{"compound": "GaAl6PAs6", "space_group": "Imm2, orthorhombic", "method": "LAK", "remark": "doubtful", "me* [m_0]": 0.38}